C6TaZr5 [C2/m] by GGA-PBEsol → line resistivity at 8 nm linewidth and 300 K (square cross-section) 39.5 μΩ·cm
Sc3PbS [Cmcm] by GGA-PBEsol → line resistivity at 8 nm linewidth and 300 K (square cross-section) 44.9 μΩ·cm
N5Sc4Ti [C2/m] by GGA-PBEsol → line resistivity at 8 nm linewidth and 300 K (square cross-section) 35.9 μΩ·cm
Y3Zr2N4 [C2/m] by GGA-PBEsol → line resistivity at 8 nm linewidth and 300 K (square cross-section) 60.6 μΩ·cm
Ge2Zr3 [P4/mbm] by GGA-PBEsol → line resistivity at 8 nm linewidth and 300 K (square cross-section) 42.0 μΩ·cm
anti-CdI2-type dititanium oxide [P-3m1] by GGA-PBEsol → line resistivity at 8 nm linewidth and 300 K (square cross-section) 24.7 μΩ·cm
BaRh5As3 [Cmcm] by GGA-PBEsol → line resistivity at 8 nm linewidth and 300 K (square cross-section) 102.5 μΩ·cm
Cd7Cs3 [Cmmm] by GGA-PBEsol → line resistivity at 8 nm linewidth and 300 K (square cross-section) 157.4 μΩ·cm
HfZr3N4 [R-3m] by GGA-PBEsol → line resistivity at 8 nm linewidth and 300 K (square cross-section) 20.5 μΩ·cm
CaAl2Ge2 [P-3m1] by GGA-PBEsol → line resistivity at 8 nm linewidth and 300 K (square cross-section) 99.2 μΩ·cm
CoLa3Zn [C2/m] by GGA-PBEsol → line resistivity at 8 nm linewidth and 300 K (square cross-section) 142.6 μΩ·cm
beta-divanadium nitride [P-31m] by GGA-PBEsol → line resistivity at 8 nm linewidth and 300 K (square cross-section) 32.8 μΩ·cm